## ordered Ta0.875Nb0.125 (I4/mmm), (100) face, 4.6-Å-thick slab
r²SCAN results
mean distance to the nearest neighbour: 2.698 Å
distance between the film's outermost nuclei: 2.276 Å
shortest distance between two atoms: 2.683 Å

## ordered Ga0.7Al0.3 (C2/m), (100) face, 7.4-Å-thick slab
GGA-PBEsol results
mean distance to the nearest neighbour: 2.792 Å
distance between the film's outermost nuclei: 5.814 Å
shortest distance between two atoms: 2.747 Å

## Mg5In2Sn2, (001) film, about 12 Å thick (on the ordered crystal's own axes), with Cd for the outermost In
GGA-PBEsol results
mean distance to the nearest neighbour: 3.004 Å
height between the outermost atoms: 10.50 Å
distance from a replaced site to the nearest atom of the rest of the film: 2.950 Å

## CdZn2Se3 (P31m), (10-10) surface, 18.4 Å film
HSE results
mean distance to the nearest neighbour: 2.476 Å
distance between the film's outermost nuclei: 16.86 Å
shortest distance between two atoms: 2.390 Å

## AgCu2Sn4, (10-11) thin film, thickness ≈ 7 Å, indices referred to the ordered cell, In substituted for the outermost Sn
GGA-PBEsol results
mean distance to the nearest neighbour: 2.642 Å
height between the outermost atoms: 5.649 Å
distance from a replaced site to the nearest atom of the rest of the film: 2.690 Å

## In2AlP3 (Cmc21), (110) face, 11.9-Å-thick slab
HSE results
mean distance to the nearest neighbour: 2.428 Å
distance between the film's outermost nuclei: 11.58 Å
shortest distance between two atoms: 2.301 Å

## Pt7Ag2 (P-31m), (0001) face, 6.9-Å-thick slab
r²SCAN results
mean distance to the nearest neighbour: 2.742 Å
distance between the film's outermost nuclei: 4.638 Å
shortest distance between two atoms: 2.722 Å

## La5Ga2 (Ibam), (100) surface, 7.9 Å film
r²SCAN results
mean distance to the nearest neighbour: 3.106 Å
distance between the film's outermost nuclei: 7.194 Å
shortest distance between two atoms: 2.971 Å

## MnCo3 (P-6m2), (11-20) face, 6.1-Å-thick slab
GGA-PBEsol results
mean distance to the nearest neighbour: 2.356 Å
distance between the film's outermost nuclei: 5.720 Å
shortest distance between two atoms: 2.310 Å

## Y3CuGa2Al3 (P-62m), (10-10) surface, 12.0 Å film
r²SCAN results
mean distance to the nearest neighbour: 2.738 Å
distance between the film's outermost nuclei: 10.81 Å
shortest distance between two atoms: 2.647 Å

## Na2TiO3 (C2/c), (001) face, 10.0-Å-thick slab
HSE results
mean distance to the nearest neighbour: 1.947 Å
distance between the film's outermost nuclei: 9.680 Å
shortest distance between two atoms: 1.729 Å

## W2Mo13 (P-1), (001) face, 12.8-Å-thick slab
r²SCAN results
remark: doubtful: a label or description may not fit the structure that was computed
mean distance to the nearest neighbour: 2.621 Å
distance between the film's outermost nuclei: 11.99 Å
shortest distance between two atoms: 2.532 Å

## In3PAs2 (P-3m1), (10-10) face, 3.4-Å-thick slab
r²SCAN results
mean distance to the nearest neighbour: 2.564 Å
distance between the film's outermost nuclei: 3.062 Å
shortest distance between two atoms: 2.523 Å

## RbKAuAs (Ama2), (110) surface, 7.3 Å film
GGA-PBEsol results
mean distance to the nearest neighbour: 2.880 Å
distance between the film's outermost nuclei: 5.795 Å
shortest distance between two atoms: 2.430 Å

## Hf4InC2As (P-6m2), (11-20) face, 8.3-Å-thick slab
r²SCAN results
mean distance to the nearest neighbour: 2.363 Å
distance between the film's outermost nuclei: 7.646 Å
shortest distance between two atoms: 2.133 Å

## Sr6Sb3O2, (101) thin film, thickness ≈ 15 Å, indices referred to the ordered cell, S substituted for the outermost O
GGA-PBEsol results
mean distance to the nearest neighbour: 2.744 Å
height between the outermost atoms: 14.94 Å
distance from a replaced site to the nearest atom of the rest of the film: 2.734 Å

## Sr2CuGe2, (010) thin film, thickness ≈ 9 Å, indices referred to the ordered cell, Na substituted for the outermost Sr
GGA-PBEsol results
mean distance to the nearest neighbour: 2.656 Å
height between the outermost atoms: 6.659 Å
distance from a replaced site to the nearest atom of the rest of the film: 3.082 Å

## Hf5In3 (P4/mmm), (110) surface, 4.3 Å film
r²SCAN results
mean distance to the nearest neighbour: 3.023 Å
distance between the film's outermost nuclei: 2.374 Å
shortest distance between two atoms: 2.949 Å

## IrPTe (P21/c), (001) face, 12.1-Å-thick slab
r²SCAN results
mean distance to the nearest neighbour: 2.388 Å
distance between the film's outermost nuclei: 10.31 Å
shortest distance between two atoms: 2.255 Å

## BaLaAu4, (11-20) thin film, thickness ≈ 7 Å, indices referred to the ordered cell, Pt substituted for the outermost Au
GGA-PBEsol results
mean distance to the nearest neighbour: 2.836 Å
height between the outermost atoms: 4.654 Å
distance from a replaced site to the nearest atom of the rest of the film: 2.652 Å

## Al5P2As2Sb (R3m), (11-20) face, 4.0-Å-thick slab
HSE results
mean distance to the nearest neighbour: 2.356 Å
distance between the film's outermost nuclei: 3.048 Å
shortest distance between two atoms: 2.288 Å

## YMnPdSi2 (I-4m2), (100) face, 6.0-Å-thick slab
r²SCAN results
mean distance to the nearest neighbour: 2.495 Å
distance between the film's outermost nuclei: 4.392 Å
shortest distance between two atoms: 2.322 Å

## Au3Ag8, (100) film, about 9 Å thick ({510} on the underlying cubic axes), with Pd for the outermost Ag
GGA-PBEsol results
mean distance to the nearest neighbour: 2.776 Å
height between the outermost atoms: 7.813 Å
distance from a replaced site to the nearest atom of the rest of the film: 2.668 Å

## MnFe8 (I4/mmm), (110) surface, 17.7 Å film
GGA-PBEsol results
mean distance to the nearest neighbour: 2.396 Å
distance between the film's outermost nuclei: 15.73 Å
shortest distance between two atoms: 2.352 Å

## rock salt indium arsenide (Fm-3m), (001) face, 11.3-Å-thick slab
r²SCAN results
mean distance to the nearest neighbour: 2.784 Å
distance between the film's outermost nuclei: 8.628 Å
shortest distance between two atoms: 2.783 Å

## ordered W0.8Mo0.2 (I4/m), (100) face, 10.6-Å-thick slab
r²SCAN results
mean distance to the nearest neighbour: 2.666 Å
distance between the film's outermost nuclei: 9.526 Å
shortest distance between two atoms: 2.593 Å

## VWSn (I4/mmm), (110) face, 6.7-Å-thick slab
GGA-PBEsol results
mean distance to the nearest neighbour: 2.619 Å
distance between the film's outermost nuclei: 4.994 Å
shortest distance between two atoms: 2.537 Å

## LiZnCl3 (Cmc21), sheet, 2 layers
r²SCAN+D3(BJ) results
mean distance to the nearest neighbour: 2.290 Å
height between the outermost atoms: 17.08 Å
mean spacing of the layers: 9.598 Å

## Sc3Sn (Pm-3m), (111) face, 7.7-Å-thick slab
GGA-PBEsol results
mean distance to the nearest neighbour: 3.124 Å
distance between the film's outermost nuclei: 5.178 Å
shortest distance between two atoms: 3.122 Å

## Ni3Cu2Ga (Cmmm), (100) face, 5.5-Å-thick slab
r²SCAN results
mean distance to the nearest neighbour: 2.432 Å
distance between the film's outermost nuclei: 3.805 Å
shortest distance between two atoms: 2.385 Å

## IrCo8 (I4/mmm), (001) face, 7.0-Å-thick slab
GGA-PBEsol results
mean distance to the nearest neighbour: 2.381 Å
distance between the film's outermost nuclei: 5.336 Å
shortest distance between two atoms: 2.355 Å

## magnesium sesquicarbide (C2/m), (010) face, 9.3-Å-thick slab
HSE results
mean distance to the nearest neighbour: 1.684 Å
distance between the film's outermost nuclei: 7.167 Å
shortest distance between two atoms: 1.319 Å